{"compound": "Fe2Pt3Ni3", "space_group": "P4mm", "system": "uniaxial [001] strain of -1%", "method": "MACE-MPA-0 (machine-learned potential)", "average volume per atom [Å³ per atom]": 13.2}
{"compound": "ZnAl2O4 spinel", "space_group": "Fd-3m", "system": "uniaxial [001] strain of -0.8%", "method": "MACE-MPA-0 (machine-learned potential)", "E(ε) − E(0) [meV per atom]": 0.339, "σ (uniaxial, tension positive) [GPa]": -1.379}